zinc molybdenum oxide (C2/c) by DFT (PBEsol) => m_h* (harmonic average over directions) 1.733 m₀, optical transition energy (median) 5.575 eV
BaTaRhO₆ (P312), Cl_O, 5.56% Cl-doped by HSE06 hybrid DFT (remark: doubtful: the cell isn't fully relaxed) => calculated widest band gap in the vicinity of the Fermi level 1.572 eV, calculated HOMO-LUMO energy gap ΔE_HL 1.572 eV, total spin magnetic moment of the cell 5 μB, largest single-site spin moment (m_max) 1.043 μB
K₃NiO₂ (P4₂/mnm), (100)-oriented surface, 9.0 Å thick film by DFT (PBEsol) => E_vac − E_F 2.01 eV
InGaAl₃P₅ (Cm), neutral Ga_Al (site 1 of 3), vs. pure elements, 30 atoms/cell by DFT (PBEsol) => formation energy E_f 0.38 eV